NiO (R-3m, No. 166); PBEsol; lattice constant a 2.923 Å; lattice constant c 7.088 Å; vs measured: a = 4.18 Å (NaCl type, rhombohedrally distorted)
Zn2SSe(11-20) surface (R3m, No. 160), 5.8 Å slab; PBEsol; surface energy 0.49 J/m2
WMo2 (I4/mmm, No. 139); r2SCAN; volume 15.8 Å³/atom
Cd5Se3Te2 (Imm2); PBE; volume 31.9 Å³/atom
Hf2NbCN2 (P3m1, No. 156), Zr atom occupying a Hf lattice site (next to 6 N), 1 out of 8; PBEsol; density of states within about 0.4 eV of the Fermi level 0.293 states/eV per atom
Ag3Au3In2 (Pmm2, No. 25); PET-OMat-S (machine-learned potential) (remark: doubtful: it relaxed to a cell whose proportions differ from the given one's by over 8%); energy of formation -0.02 eV/atom
ZrPtGe (F-43m), (110) surface, 4.3 Å film; HSE06 (remark: doubtful: the step to a band edge, which was taken from another method's bands, may not hold here); computed smallest direct gap 0.783 eV
2H-SiC(11-20) surface, 9.2-Å-thick slab passivated with hydrogen; HSE06@PBE; electron affinity 1.84 eV
NbTiO4(100) surface (Cmmm, No. 65), 10.0 Å slab; PBEsol (remark: doubtful: it includes the strain energy of another functional's geometry); surface energy 1.05 J/m2
corundum-type Ga2O3, neutral missing O atom, Ga-rich case, periodic cell with 40 atoms; LDA; defect formation energy 1.65 eV
Hf3NbN4 (Pm-3m, No. 221), neutral missing N atom (next to 4 Hf and 2 Nb), 32-atom cell, chemical potentials of the pure elements; PET-MAD-S 1.6 (machine-learned potential); defect formation energy 2.29 eV
Fe2Co6PdPtNi6 (I4mm, No. 107); PBE; net moment 1.31 μB/atom
Cd3SSe2 (P-3m1, No. 164), neutral missing S atom, 24-atom cell, chemical potentials of the pure elements; PBEsol; defect formation energy 2.03 eV
GaAlP2 (R3m, No. 160), neutral Ga self-interstitial, 28-atom cell, chemical potentials of the pure elements; AM05 (remark: doubtful: it includes the strain energy of another functional's geometry); defect formation energy 3.33 eV
ZnFe7 (P4/mmm, No. 123), middle dopant pair; PET-OMat-S (machine-learned potential); interaction energy of the pair (negative for attraction) -0.091 eV
SrLaPd4As4(010) surface (C2/m, No. 12), 4.3 Å slab; PET-OMat-S (machine-learned potential); surface energy 0.72 J/m2
Si4Ge3C (P-43m); PBE; longitudinal speed of sound in a polycrystal 6.806 km/s; transverse speed of sound in a polycrystal 4.112 km/s; elastic Debye temperature 512.2 K
NiPdGeSi (Pm, No. 6); r2SCAN (remark: doubtful: it includes the strain energy of another functional's geometry); energy of formation -0.36 eV/atom
CaHfNi10 (P6/mmm, No. 191), Cd atom occupying a Ni lattice site (site 1 of 3), doped with 3.33% cadmium; PBEsol; density of states within about 0.4 eV of the Fermi level 1.069 states/eV per atom; spin polarisation near the Fermi level -20.48 %; largest spin moment on one atom 0.281 μB
PtNi3GeSi3 (Pm, No. 6); PBEsol; density of states within about 0.4 eV of the Fermi level 0.305 states/eV per atom
Au3Cu (P4/mmm, No. 123), Cd atom occupying a Cu lattice site, 1 out of 8; LDA; density of states within about 0.4 eV of the Fermi level 0.280 states/eV per atom
MnP-type RhGe(100) surface, 8.6 Å slab; PBE; computed band gap 0.00 eV; vs measured: bulk RhGe (B31 (MnP type), Pnma): band gap = 0 eV (a metal, no gap)
Fe2SSe (P4mm, No. 99), two-dimensional structure, 4 ML; LDA (remark: doubtful); work function 5.05 eV
AlInO3 (R3c, No. 161), neutral missing O atom, supercell of 40 atoms; LDA; mean outward shift of the defect site's first shell of neighbours -0.025 Å; largest shift of a host atom 0.399 Å